Computed values

* Cu in Fm-3m, freestanding 1.86-nm-thick (111)-oriented thin film, 9 atomic layers, with 9 O atoms/nm² adsorbed in an ordered layer on the top face: PBEsol on rescaled r²SCAN geometries (remark: this method missed its lab check on elements' work functions) work function (mean of the top and bottom faces) 5.74 eV